DFT results

When ScSbO4 (space group I41md) is calculated with r2SCAN meta-GGA, the average Bader volume per Sc atom is 8.3 Å³, the average Bader volume per Sb atom is 9.1 Å³ and the average Bader volume per O atom is 13.4 Å³.